## tin cadmium selenide SnCd₄Se₅ (space group I4̄), +1% biaxial strain in the (001) plane
PBEsol results
ε_s: 13